The Zn_Ga–Al_Ga complex in wurtzite gallium nitride (#186) (charge 0, spin 1/2, about C1 symmetry, nucleus: Ga with 4 N at 1.93 to 1.96 Å, 1.95 Å from the atom with the most spin, the 2nd highest in isotropic coupling's size of 3 such) was studied in DD-PBE0 on HSE06 geometries (remark: the isotropic part lacks core polarization), where its isotropic hyperfine parameter a(⁶⁹Ga) equals -82.0 MHz and its b(⁶⁹Ga) (axial hf term, A∥ = a + 2b) equals 1.69 MHz.

Ge on Ga's site next to interstitial O in β-Ga2O3 (C2/m) (charge 0, spin 1/2, on the Ga site with 4 O at a mean 1.84 Å, about C1 symmetry, nucleus: Ga with 4 O at 1.83 to 1.86 Å, 2.64 Å from the atom with the most spin) was studied in hybrid DFT (HSE06) (remark: this charge is never the stable one; the isotropic part lacks core polarization), where its isotropic hyperfine parameter a(⁶⁹Ga) equals -36.8 MHz and its b(⁶⁹Ga) (axial hf term, A∥ = a + 2b) equals -0.68 MHz.